DFT results

r2SCAN meta-GGA predicts that TiRuIrAl in F-43m (at 600 K) has a frequency below which heat is carried (50%) of 94 cm-1 and a frequency below which heat is carried (90%) of 261 cm-1. r2SCAN meta-GGA gives trilithium tantalate in C2/m (at 300 K) a frequency below which heat is carried (50%) of 86 cm-1 and a frequency below which heat is carried (90%) of 230 cm-1. r2SCAN meta-GGA predicts that magnesium diselenite in Pbcn (at 300 K) has a frequency below which heat is carried (50%) of 52 cm-1 and a frequency below which heat is carried (90%) of 194 cm-1. r2SCAN+rVV10 predicts that aluminium monotelluride in P6_3/mmc (at 300 K) has a frequency below which heat is carried (50%) of 54 cm-1 and a frequency below which heat is carried (90%) of 86 cm-1.